a-SiO2 (4.1 OH/nm²), etch step (*O)Si(OH)3 + H3PO4(g) → *OH + Si(OH)3(OPO(OH)2)(g) (H3PO4 breaking the last Si-O back bond; once the site has reacted with 2 H2O), at the silicon atom originally bound to oxygen at 1.61, 1.61, 1.63 and 1.65 Å, with the 1.63 Å bond being cleaved, 1.45 nm² slab model / rev-vdW-DF2//r²SCAN+rVV10 (remark: not checked against measurements; one patch of a glass that a learned potential made; one site of one small amorphous model; the surface is metastable, as it has a lower form) / ΔE_ads prior to reaction (< 0 when bound) -1.52 eV / reaction energy from separated reactants to separated products 0.37 eV / ΔE_rxn from isolated reactants to adsorbed products (before desorption) -0.66 eV / energy required to desorb the volatile reaction product 1.03 eV